{"compound": "Li3PS4 (lithium orthothiophosphate)", "space_group": "Pmn21, orthorhombic", "system": "iodine substituting for sulfur (site 2 of 3), sublattice concentration 1/16", "method": "DFT (PBEsol)", "calculated widest gap near the Fermi level [eV]": 1.153, "calculated gap between filled and empty levels [eV]": 0.396}
{"compound": "Ti4MoC4N", "space_group": "R-3m, rhombohedral", "system": "tungsten substituting for molybdenum, sublattice concentration 1/4", "method": "SG4", "density of states within about 0.4 eV of the Fermi level [states/eV per atom]": 0.335}
{"compound": "HfPt2S6", "space_group": "R-3, rhombohedral", "system": "ultrathin sheet, 2-layer-thick film", "method": "r2SCAN+D3(BJ)", "cleavage energy [J/m²]": 0.37}
{"compound": "Tl3AgAl2F10", "space_group": "Pmm2, orthorhombic", "method": "rev-vdW-DF2", "formation energy [eV per atom]": -2.56}
{"compound": "Eu2SiS4 (europium(II) thiosilicate)", "space_group": "P21/m, monoclinic", "system": "lutetium substituting for europium (site 2 of 2), Lu doping level: 12.5%", "method": "DFT (r2SCAN)", "remark": "doubtful", "net spin moment of the cell [μB]": 49.33, "largest spin moment on one atom [μB]": 6.918}
{"compound": "LaAu3In4", "space_group": "P4/mmm, tetragonal", "system": "neutral indium interstitial, 32-atom simulation cell, with respect to the elemental phases", "method": "DFT (r2SCAN)", "formation energy [eV]": 1.29}
{"compound": "ordered PtGe0.5Sn0.5(001) surface", "space_group": "Pmmn, orthorhombic", "system": "thickness t = 13.7 Å", "method": "DFT (PBEsol)", "remark": "doubtful", "work function [eV]": 4.46}
{"compound": "ordered ZnS0.5Se0.5", "space_group": "Pmc21, orthorhombic", "system": "neutral zinc monovacancy (site 1 of 4), 32-atom simulation cell, with respect to the elemental phases", "method": "hybrid DFT (HSE06)", "remark": "doubtful: it includes the strain energy of another functional's geometry", "formation energy [eV]": 4.23}
{"compound": "GaBr2 (gallium(II) bromide)", "system": "thin (001)-oriented layer, ~10 Å thick, outermost Br replaced by Cl", "method": "hybrid DFT (HSE06)", "ionization potential [eV]": 7.47}
{"compound": "Y5C", "space_group": "R-3m, rhombohedral", "system": "phosphorus substituting for carbon, sublattice concentration 1/4", "method": "MACE-MPA-0 (machine-learned potential)", "substitution energy [eV]": -1.65}
{"compound": "KHBrI", "space_group": "Pm, monoclinic", "system": "chlorine substituting for iodine, sublattice concentration 1/8", "method": "hybrid DFT (HSE06)", "substitution energy [eV]": -0.72}
{"compound": "Co6Al3Ga5", "space_group": "Pm", "method": "N12", "remark": "doubtful: it includes the strain energy of another functional's geometry", "energy of mixing from Co3Ga4 and Co3Al4 in the R-3m structure [meV/atom]": -1.776}